| Formula | Symmetry | Case | Method | Result | experiment |
|---|---|---|---|---|---|
| NaCu3Te2 (sodium copper telluride) | R-3m, #166 | - | r2SCAN meta-GGA | ΔHf -0.29 eV per atom | - |
| Li2NiMnO4 (lithium nickel manganese oxide) | C2/m, #12 | - | r2SCAN+U | average volume per atom 8.6 A^3/atom | - |
| Hg2O5Si2 | P1, #1 | - | HSE06 hybrid DFT | net magnetic moment μ 0.00 μB per atom | - |
| Al4P2S3 | Cmc21 | - | a calculation of effective masses (r2SCAN on HSE06's structure, without spin-orbit coupling) | average hole effective mass (r2SCAN) 5.32 m₀; m*_DOS,e 2.09 m₀; electron effective mass in the lightest direction 0.40 m₀; largest principal value of the conduction-band effective mass tensor 1.39 m₀; energy of the next band above the CBM at the same k-point, relative to the CBM 0.35 eV; hole density-of-states effective mass 6.98 m₀ | - |
| intermetallic Hf2ZrPd | P4/mmm, #123 | - | r2SCAN meta-GGA | net magnetic moment μ 0.00 μB per atom | - |
| Nb2Se3 (niobium selenide) | P21/m, #11 | - | r2SCAN+rVV10, from the optical spectrum | Drude plasma energy ħω_p 1.80 eV | - |
| La2MgO4 | Cmce | - | r2SCAN+rVV10 | ΔHf -3.51 eV per atom | - |
| ZnGaSnP3 (zinc gallium tin phosphide) | C2221, #20 | - | HSE06 hybrid DFT | computed bandgap 1.89 eV | - |
| Zr2Sb | I4/mmm | - | DFT (PBEsol) | resistivity anisotropy ρ_max/ρ_min 2.02; electron-phonon resistivity at 300 K along the direction of highest conductivity 39.14 μΩ-cm; resistivity of a square wire of width 8 nm at 300 K 55.7 μΩ-cm | - |
| FO2Os | Imma, #74 | - | r2SCAN+rVV10 | density ρ 7.86 g cm⁻³; energy relative to competing phases 119 meV atom⁻¹; cohesive energy per atom 5.07 eV per atom; Fermi-level density of states 0.42 per eV per atom | - |
| AsTe | Fm-3m, #225 | - | r2SCAN+rVV10 | ΔHf 0.12 eV per atom | - |
| intermetallic ThCoIn5 | P4/mmm, #123 | - | DFT (PBE) | average volume per atom 23.7 A^3/atom | - |
| BaAgSb (barium silver antimonide) | P63/mmc, #194 | - | HSE06 hybrid DFT | computed minimum direct energy gap 1.03 eV | - |
| AgGe2LiTe3 | R3m, #160 | - | r2SCAN+rVV10 | density ρ 6.10 g cm⁻³; energy relative to competing phases 77 meV atom⁻¹; cohesive energy per atom 3.15 eV per atom | - |
| Na3MgP (sodium magnesium phosphide) | P4/nmm, #129 | - | r2SCAN+rVV10, from the optical spectrum | Drude plasma energy ħω_p 3.18 eV | - |
| Bi(OH)S | P21 | - | r2SCAN+D4 | m*_DOS,e 0.36 m₀; closest approach in energy of the next band to the lowest conduction band in the vicinity of the CBM 1.42 eV; electron effective mass in the lightest direction 0.20 m₀; largest principal value of the conduction-band effective mass tensor 0.57 m₀; energy of the next band above the CBM at the same k-point, relative to the CBM 1.67 eV; hole density-of-states effective mass 0.91 m₀ | - |
| Br4IIn4Rb | P4, #75 | - | r2SCAN+rVV10 | average volume per atom 32.8 A^3/atom | - |
| intermetallic ZrZnGa2 | P4/mmm, #123 | - | PBEsol with the coupling to phonons | linear specific heat coefficient 2.72 mJ/(mol K²) | - |
| F2NSc2 | P-3m1, #164 | - | DFT (PBEsol) | resistivity of a square wire of width 8 nm at 300 K 24.8 μΩ-cm | - |
| CsTaF6 (cesium tantalum fluoride) | Pa-3, #205 | - | r2SCAN meta-GGA | static dielectric constant ε0 7.1 | - |
| KBaP (potassium barium phosphide) | F-43m, #216 | temperature: 300, doping: 20 | r2SCAN meta-GGA | conductivity effective mass at an electron concentration of 10²⁰ cm⁻³ and 300 K 1.05 m₀; peak thermoelectric power factor (PF) for electrons along the most favorable axis at 300 K with a constant relaxation time of 10 fs 29.2 μW/(cm K²); Nv*K* for holes (p = 10²⁰ cm⁻³, T = 300 K) 6.1; (S²σ)_max for hole doping along the highest-PF axis (CRTA, τ = 10 fs, T = 300 K) 31.1 μW/(cm K²) | - |
| Ta2O5 | Cmmm | - | r2SCAN meta-GGA | ΔHf -3.08 eV per atom | Ta2O5 (phase not stated): formation enthalpy = -2048 kJ/mol (298 K) |
| B2CNi2Sc | I4/mmm, #139 | - | DFT (PBEsol) | resistivity of a square wire of width 8 nm at 300 K 54.1 μΩ-cm | - |
| Na4MgBi2 | R3m | - | r2SCAN+rVV10 | density ρ 4.50 g cm⁻³; energy relative to competing phases 51 meV atom⁻¹; cohesive energy per atom 2.09 eV per atom; Fermi-level density of states 0.00 per eV per atom | - |